Calculations on Au4NF (P-43m) with PET-MAD-S 1.6 (machine-learned potential) yield a mean atomic volume of 18.7 Å3/atom.